Simulation summary

With hybrid DFT (HSE06), we obtain for the As_Si-Mg_Si associate in 4H-SiC (4H polytype, charge +1, spin 1, on the hexagonal site of Si and the quasi-cubic site of Si, about Cs symmetry, nucleus: Si with 4 C at 1.85 to 1.88 Å, 1.85 Å from the atom with the most spin, mean of 2 alike) (remark: the isotropic part lacks core polarization) a smallest-magnitude principal value of the ²⁹Si hyperfine tensor of 13.6 MHz, a median-magnitude eigenvalue of A(²⁹Si) of 14.5 MHz and a largest-magnitude principal value of the ²⁹Si hyperfine tensor of 15.1 MHz.

With hybrid DFT (HSE06), we obtain for the Al_Si-P_Si associate in zircon-type ZrSiO4 (charge +1, spin 1/2, about Cs symmetry, nucleus: Si with 4 O at 1.62 to 1.63 Å, 3.54 Å from the atom with the most spin, mean of 2 alike) (remark: the isotropic part lacks core polarization) a smallest-magnitude principal value of the ²⁹Si hyperfine tensor of 0.58 MHz, a median-magnitude eigenvalue of A(²⁹Si) of 1.49 MHz and a largest-magnitude principal value of the ²⁹Si hyperfine tensor of 1.57 MHz.

Calculations on the F_O-Y_Hf associate in zircon-type HfSiO4 (charge -1, spin 1/2, about Cs symmetry, nucleus: Si with 4 O at 1.64 to 1.68 Å, 2.89 Å from the atom with the most spin) with hybrid DFT (HSE06) (remark: this charge is never the stable one; the isotropic part lacks core polarization) yield a smallest-magnitude principal value of the ²⁹Si hyperfine tensor of -17.5 MHz, a median-magnitude eigenvalue of A(²⁹Si) of -17.6 MHz and a largest-magnitude principal value of the ²⁹Si hyperfine tensor of -41.9 MHz.

With hybrid DFT (HSE06), we obtain for the Au_Si-Sb_Si associate in Si (charge -1, spin 1/2, about Cs symmetry, nucleus: Si with 4 Si at 2.36 to 2.37 Å, 5.89 Å from the atom with the most spin, mean of 2 alike) (remark: the isotropic part lacks core polarization) a smallest-magnitude principal value of the ²⁹Si hyperfine tensor of -27.9 MHz, a median-magnitude eigenvalue of A(²⁹Si) of -28.8 MHz and a largest-magnitude principal value of the ²⁹Si hyperfine tensor of -41.1 MHz.